Computed values

## hafnium diffusion along the coincidence-site-lattice interface between rhodium (111) and titanium-terminated TiN(111), periodic interface cell with 16:13 surface cells, 13.9° between the lattices, TiN strain -0.4% × -0.4%
DFT-r2SCAN results
remark: this method missed its lab check; an idealized interface; metastable, as the host can rebuild around the defect
[1̄01] diffusion activation energy, migration plus any defect formation: 3.17 eV
[12̄1] diffusion activation energy, migration plus any defect formation: 3.17 eV
activation energy difference relative to bulk diffusion, along the easiest direction: -0.37 eV
ΔQ + E_seg for the direction of lowest activation energy, with ΔQ = Qgb − Q_bulk: -0.29 eV

## Ir self-diffusion along the coincidence interface of Ir(111) with β-Si3N4(0001), periodic interface cell with 25:3 surface cells, 30° between the lattices, Si₃N₄ strain 3.2% × 3.2%
RPBE results
remark: the same calculation in r2SCAN missed its lab check; an idealized interface
[1̄01] diffusion activation energy, migration plus any defect formation: 2.46 eV
[12̄1] diffusion activation energy, migration plus any defect formation: 2.46 eV
activation energy difference relative to bulk diffusion, along the easiest direction: -1.61 eV